At the r²SCAN+U level, Ag2CuCoO4 (P2/m) shows a density-of-states mass of conduction electrons of 0.80 mₑ, an effective density of states at the conduction band edge at 300 K of 1.8e+19 per cm³, a splitting between the lowest CB and the next like-spin CB of 0.97 eV, a hole mass of 1.2 mₑ, a density of states effective mass of holes of 2.1 mₑ and a valence band effective density of states Nv at 300 K of 7.7e+19 per cm³.
According to r²SCAN+U, Ca2CrHfO6 (P21/c) has a density-of-states mass of conduction electrons of 4.8 mₑ, an effective density of states at the conduction band edge at 300 K of 2.7e+20 per cm³, a splitting between the lowest CB and the next like-spin CB of 0.00 eV, a separation between the spin-up and spin-down conduction band minima of 1.43 eV, a hole mass of 5.7 mₑ and a density of states effective mass of holes of 8.8 mₑ.
According to r2SCAN, BaCaZr2O6 (Cmmm) has a density-of-states mass of conduction electrons of 0.76 mₑ, an effective density of states at the conduction band edge at 300 K of 1.7e+19 per cm³, an E_CB2 − E_CB1 of 0.00 eV, a hole mass of 1.7 mₑ, a density of states effective mass of holes of 2.1 mₑ and a valence band effective density of states Nv at 300 K of 7.7e+19 per cm³.
According to r2SCAN, Gd₃Y₁₃O₂₄ (P1, No. 1) has a density-of-states mass of conduction electrons of 0.47 mₑ, an effective density of states at the conduction band edge at 300 K of 8e+18 per cm³, a splitting between the lowest CB and the next like-spin CB of 0.44 eV, a separation between the spin-up and spin-down conduction band minima of 0.03 eV, a hole mass of 6.9 mₑ and a density of states effective mass of holes of 6.4 mₑ.
According to r2SCAN, La₃(SeO₃)₄F (P6₃mc, No. 186) has a density-of-states mass of conduction electrons of 3.3 mₑ, an effective density of states at the conduction band edge at 300 K of 1.5e+20 per cm³, an E_CB2 − E_CB1 of 0.00 eV, a hole mass of 10 mₑ, a density of states effective mass of holes of 11 mₑ and a valence band effective density of states Nv at 300 K of 9.8e+20 per cm³.
At the r²SCAN+rVV10 level, Cs₃CeDy₃Se₈ (R3̄m, No. 166) shows a density-of-states mass of conduction electrons of 27 mₑ, an effective density of states at the conduction band edge at 300 K of 3.4e+21 per cm³, an E_CB2 − E_CB1 of 0.17 eV, a hole mass of 1.1 mₑ, a density of states effective mass of holes of 2.3 mₑ and a valence band effective density of states Nv at 300 K of 8.8e+19 per cm³.
According to r²SCAN+rVV10, Tl2HoInI6 (R3) has a density-of-states mass of conduction electrons of 3.7 mₑ, an effective density of states at the conduction band edge at 300 K of 1.8e+20 per cm³, an E_CB2 − E_CB1 of 0.10 eV, a hole mass of 0.88 mₑ, a density of states effective mass of holes of 0.90 mₑ and a valence band effective density of states Nv at 300 K of 2.2e+19 per cm³.
At the r2SCAN level, K4PaNp3O12 (C2/m) shows a density-of-states mass of conduction electrons of 5.8 mₑ, an effective density of states at the conduction band edge at 300 K of 3.5e+20 per cm³, a splitting between the lowest CB and the next like-spin CB of 0.07 eV, a separation between the spin-up and spin-down conduction band minima of 0.25 eV, a hole mass of 36 mₑ and a density of states effective mass of holes of 21 mₑ.
At the r2SCAN level, ErYO2(CN2) (P3m1) shows a density-of-states mass of conduction electrons of 0.78 mₑ, an effective density of states at the conduction band edge at 300 K of 1.7e+19 per cm³, an E_CB2 − E_CB1 of 1.20 eV, a hole mass of 3.0 mₑ, a density of states effective mass of holes of 8.3 mₑ and a valence band effective density of states Nv at 300 K of 6e+20 per cm³.
At the r2SCAN level, CaTiO₃ (calcium titanate) (Imma, No. 74) shows a density-of-states mass of conduction electrons of 1.6 mₑ, an effective density of states at the conduction band edge at 300 K of 5.1e+19 per cm³, an E_CB2 − E_CB1 of 0.03 eV, a hole mass of 1.8 mₑ, a density of states effective mass of holes of 3.6 mₑ and a valence band effective density of states Nv at 300 K of 1.7e+20 per cm³.
At the r²SCAN+rVV10 level, C₁₆H₈I₂N₂O₂ (P2₁/c, No. 14) shows a density-of-states mass of conduction electrons of 6.4 mₑ, an effective density of states at the conduction band edge at 300 K of 4.1e+20 per cm³, an E_CB2 − E_CB1 of 0.00 eV, a hole mass of 6.6 mₑ, a density of states effective mass of holes of 9.3 mₑ and a valence band effective density of states Nv at 300 K of 7.1e+20 per cm³.
According to r2SCAN, β-cadmium orthotellurate has a density-of-states mass of conduction electrons of 0.25 mₑ, an effective density of states at the conduction band edge at 300 K of 3e+18 per cm³, an E_CB2 − E_CB1 of 3.18 eV, a hole mass of 3.1 mₑ, a density of states effective mass of holes of 11 mₑ and a valence band effective density of states Nv at 300 K of 9.5e+20 per cm³.
According to r²SCAN+U+rVV10, KAlVBr₆ (P3̄1c, No. 163) has a density-of-states mass of conduction electrons of 0.66 mₑ, an effective density of states at the conduction band edge at 300 K of 1.3e+19 per cm³, a splitting between the lowest CB and the next like-spin CB of 0.09 eV, a hole mass of 15 mₑ, a density of states effective mass of holes of 12 mₑ and a valence band effective density of states Nv at 300 K of 1e+21 per cm³.
According to r²SCAN+rVV10, Ba₅PtSe₄ (I4/mmm, No. 139) has a density-of-states mass of conduction electrons of 1.2 mₑ, an effective density of states at the conduction band edge at 300 K of 3.2e+19 per cm³, an E_CB2 − E_CB1 of 0.96 eV, a hole mass of 0.79 mₑ, a density of states effective mass of holes of 2.4 mₑ and a valence band effective density of states Nv at 300 K of 9e+19 per cm³.
At the r2SCAN level, ZnSnSi₄O₁₀ (P4/ncc, No. 130) shows a density-of-states mass of conduction electrons of 12 mₑ, an effective density of states at the conduction band edge at 300 K of 1.1e+21 per cm³, an E_CB2 − E_CB1 of 0.00 eV, a hole mass of 3.9 mₑ, a density of states effective mass of holes of 3.5 mₑ and a valence band effective density of states Nv at 300 K of 1.6e+20 per cm³.
According to r2SCAN, Ba₇BrClF₁₂ (P6̄, No. 174) has a density-of-states mass of conduction electrons of 0.66 mₑ, an effective density of states at the conduction band edge at 300 K of 1.3e+19 per cm³, an E_CB2 − E_CB1 of 0.63 eV, a hole mass of 3.2 mₑ, a density of states effective mass of holes of 7.1 mₑ and a valence band effective density of states Nv at 300 K of 4.8e+20 per cm³.
According to r²SCAN+U, CeOF (cerium oxyfluoride) (R3̄m, No. 166) has a density-of-states mass of conduction electrons of 5.1 mₑ, an effective density of states at the conduction band edge at 300 K of 2.9e+20 per cm³, a splitting between the lowest CB and the next like-spin CB of 0.18 eV, a separation between the spin-up and spin-down conduction band minima of 0.36 eV, a hole mass of 22 mₑ and a density of states effective mass of holes of 9.8 mₑ.
According to r²SCAN+U+rVV10, CsDyVBr6 (P312) has a density-of-states mass of conduction electrons of 5.2 mₑ, an effective density of states at the conduction band edge at 300 K of 3e+20 per cm³, a splitting between the lowest CB and the next like-spin CB of 0.00 eV, a separation between the spin-up and spin-down conduction band minima of 0.13 eV, a hole mass of 31 mₑ and a density of states effective mass of holes of 13 mₑ.
According to r²SCAN+U, Ba₂CeNbO₆ (barium cerium niobate) (I4/m, No. 87) has a density-of-states mass of conduction electrons of 1.5 mₑ, an effective density of states at the conduction band edge at 300 K of 4.4e+19 per cm³, a splitting between the lowest CB and the next like-spin CB of 0.22 eV, a separation between the spin-up and spin-down conduction band minima of 0.06 eV, a density of states effective mass of holes of 34 mₑ and a valence band effective density of states Nv at 300 K of 4.9e+21 per cm³.
According to r²SCAN+rVV10, Tl₂CeAs₂O₆ (C2/m, No. 12) has a density-of-states mass of conduction electrons of 45 mₑ, an effective density of states at the conduction band edge at 300 K of 7.5e+21 per cm³, an E_CB2 − E_CB1 of 0.14 eV, a hole mass of 0.94 mₑ, an intralayer hole effective mass of 1.5 mₑ and a density of states effective mass of holes of 1.2 mₑ.
According to r²SCAN+rVV10, C₁₄H₁₀N₄O₄ (P1̄, No. 2) has a density-of-states mass of conduction electrons of 4.6 mₑ, an effective density of states at the conduction band edge at 300 K of 2.5e+20 per cm³, an E_CB2 − E_CB1 of 0.06 eV, a hole mass of 36 mₑ, a density of states effective mass of holes of 23 mₑ and a valence band effective density of states Nv at 300 K of 2.7e+21 per cm³.
At the r2SCAN level, CaNp₄O₁₂ (C2/m, No. 12) shows a density-of-states mass of conduction electrons of 10 mₑ, an effective density of states at the conduction band edge at 300 K of 8.2e+20 per cm³, a splitting between the lowest CB and the next like-spin CB of 0.00 eV, a hole mass of 33 mₑ, a density of states effective mass of holes of 18 mₑ and a valence band effective density of states Nv at 300 K of 1.9e+21 per cm³.
At the r²SCAN+rVV10 level, Na₅CeSe₄ (Immm, No. 71) shows a density-of-states mass of conduction electrons of 19 mₑ, an effective density of states at the conduction band edge at 300 K of 2.1e+21 per cm³, a splitting between the lowest CB and the next like-spin CB of 0.00 eV, a density of states effective mass of holes of 17 mₑ, a valence band effective density of states Nv at 300 K of 1.8e+21 per cm³ and a separation of the two highest valence bands in the VBM spin channel of 1.23 eV.
According to r2SCAN, Na₂TiGeS₅ (Cmc2₁, No. 36) has a density-of-states mass of conduction electrons of 4.9 mₑ, an effective density of states at the conduction band edge at 300 K of 2.8e+20 per cm³, an E_CB2 − E_CB1 of 0.00 eV, a hole mass of 0.95 mₑ, a density of states effective mass of holes of 2.7 mₑ and a valence band effective density of states Nv at 300 K of 1.1e+20 per cm³.